With transition-state theory with Eckart tunneling on ωB97M-V//ωB97X-D3(BJ), we obtain for the gas-phase ligand exchange SiCl4 + Al(C2H5)3 → SiCl3CH2CH3 + Al(C2H5)2Cl (remark: not checked against measurements) a high-pressure-limit log₁₀(reaction efficiency per collision) at 100 °C of -16.8, a high-pressure-limit log₁₀(reaction efficiency per collision) at 200 °C of -14.6, a high-pressure-limit log₁₀(reaction efficiency per collision) at 300 °C of -13.1 and a high-pressure-limit log₁₀(reaction efficiency per collision) at 400 °C of -12.1. Calculations on the reaction CF3C2H4SH → C3H4F3S* + H* (by S-H scission) on clean Ru(0001) (1.01 nm² supercell, gas pressure 10 Pa) with transition-state theory on rev-vdW-DF2//r²SCAN+rVV10 (remark: this method missed its lab check on sticking probabilities; an upper limit; no saddle was found) yield a log10 of the fraction of impinging molecules that react at 250 °C of 0.0.